{"compound": "Ba3CoRu2O9", "space_group": "Cmcm, #63", "system": "ruthenium-99 Mössbauer spectra", "method": "r2SCAN", "chemical isomer shift of Ru relative to ruthenium metal [mm/s]": -0.01, "nuclear quadrupole coupling constant of ruthenium [mm/s]": 0.10, "principal EFG component Vzz at the Ru site [×10²¹ V/m²]": 1.25, "asymmetry parameter of the electric field gradient at Ru": 0.64}
{"compound": "Ba3AlSn2", "space_group": "Pnma", "method": "r2SCAN", "D(EF) [per eV per atom]": 0.19}
{"compound": "RbNaAgBi", "space_group": "P21/m, #11", "method": "r2SCAN+rVV10 shifted to the HSE06 gap", "refractive index n (λ → ∞)": 3.11, "electronic part of the relative permittivity (εel)": 9.64, "index of refraction n for 589 nm light": 4.28, "long-wavelength Δn": 0.642, "birefringence at a wavelength of 589 nm": 1.627, "absorption threshold for vertical transitions at α = 1 μm⁻¹ [eV]": 1.39}
{"compound": "C5H15NO6P2", "space_group": "P-1, #2", "method": "r2SCAN+rVV10", "rigidity modulus [GPa]": 7.5, "E-modulus [GPa]": 18.9, "Poisson's ratio σ": 0.26, "density [g/cm3]": 1.69, "bulk modulus of elasticity [GPa]": 9.8, "universal elastic anisotropy (AU)": 3.9}
{"compound": "Na3Mn2InS6", "space_group": "P-1, #2", "method": "HSE06", "theoretical VBM–CBM gap [eV]": 1.61}
{"compound": "Na2Zn2O3", "space_group": "P21/c", "method": "HSE06", "theoretical VBM–CBM gap [eV]": 2.72}
{"compound": "C17H17BrClNO3", "space_group": "P-1, #2", "method": "r2SCAN+rVV10", "ΔE(VB1–VB2) [eV]": 0.15}
{"compound": "MgRh3Al2", "space_group": "P-3m1, #164", "method": "r2SCAN", "remark": "metallic, and in good metals electrons carry most of the heat", "bulk/shear modulus ratio": 1.70, "longitudinal speed of sound [km s⁻¹]": 6.47, "transverse wave speed cT [km s⁻¹]": 3.71, "Debye-averaged speed of sound [km s⁻¹]": 4.12, "TD [K]": 515, "minimal lattice thermal conductivity (k_min) [W/m-K]": 1.4}
{"compound": "Sr6Ni2RuO12", "space_group": "C2/m, #12", "method": "r2SCAN+U", "PDOS(EF) of strontium 4d orbitals per eV per atom of Sr": 0.033, "PDOS(EF) of nickel 3d orbitals per eV per atom of Ni": 0.10, "PDOS(EF) of ruthenium 4d orbitals per eV per atom of Ru": 1.86, "PDOS(EF) of oxygen 2p orbitals per eV per atom of O": 0.30}
{"compound": "Li4Ni5Co3O16", "space_group": "Cm, #8", "method": "r2SCAN+U", "dNN(Li–O) [Å]": 1.74, "dNN(Ni–O) [Å]": 1.85, "dNN(Co–O) [Å]": 1.86}
{"compound": "MgTiF5", "space_group": "C2/c", "method": "r2SCAN+U", "net spin moment [μB/atom]": 0.00}
{"compound": "Fe2Rh5Pt", "space_group": "I4/mmm", "method": "r2SCAN", "volume [Å³ per atom]": 13.7}
{"compound": "InTa3O9", "space_group": "P21/m, #11", "method": "r2SCAN shifted to the HSE06 gap", "refractive index at 589 nm at 19° to the c axis": 2.19, "n(589 nm) at 21° from the a axis": 2.24, "refractive index along the b axis at 589 nm": 2.25}
{"compound": "Fr4RhO4", "space_group": "C2/m, #12", "method": "HSE06", "theoretical minimum direct band gap [eV]": 2.47}
{"compound": "BaAg2SnSe3S", "space_group": "P1, #1", "method": "r2SCAN+rVV10", "principal EFG component Vzz at the Ba site [×10²¹ V/m²]": -2.43, "asymmetry parameter of the electric field gradient at Ba": 0.58, "size of the Ba NMR quadrupolar coupling CQ [MHz]": 13.8, "highest nuclear quadrupole resonance frequency of barium [MHz]": 7.30, "principal EFG component Vzz at the Sn site [×10²¹ V/m²]": -1.41, "asymmetry parameter of the electric field gradient at Sn": 0.33}
{"compound": "NdSmO2Se", "space_group": "P3m1, #156", "method": "r2SCAN", "in-plane (ab) electron effective mass [m₀]": 0.57, "electron effective mass along c [m₀]": 0.81}